Computed values

Formula & Symmetry & Functional & Remark & Formation energy [eV/atom] \\
\hline
Rb3AgO2 & Ibam, #72 & GGA-PBEsol & - & -0.9 \\
Al4PAs2Sb & P-42m, #111 & GGA-PBEsol & - & -0.3 \\
LaSc5Al4 & P4/mmm & WC & doubtful: it includes the strain energy of another functional's geometry & -0.4 \\
ScZnGaIn & Pmmm, #47 & SCAN & doubtful: it includes the strain energy of another functional's geometry & -0.5 \\
MgCd3S3Se & Pm, #6 & LDA & - & -0.9 \\
HfNb3P4 & Pm-3m, #221 & r²SCAN & - & -0.9 \\
CsCu3S2 & C2/m & GGA-PBEsol & - & -0.5 \\
PdAu2In & P4/mmm, #123 & GGA-PBEsol & - & -0.3 \\
Mg3Te2Se & Immm & GGA-PBEsol & - & -1.0 \\
V4InGa & C2/m, #12 & r²SCAN & - & -0.1 \\
W2Ti2S7Se & P3m1 & TM & doubtful: it includes the strain energy of another functional's geometry & -1.0 \\
Ba3Hg2Cd2As4 & P-3m1, #164 & GGA-PBEsol & - & -0.7 \\
YScIn2N4 & Cmmm & RPA@r2SCAN & - & -0.9 \\
ScGa2AlN4 & P3m1, #156 & SCAN & doubtful: it includes the strain energy of another functional's geometry & -1.2 \\
TaWGe2Si2 & C2/m, #12 & GGA-PBEsol & - & -0.3 \\
CuHg2InSe4 & I-4, #82 & r²SCAN & - & -0.4 \\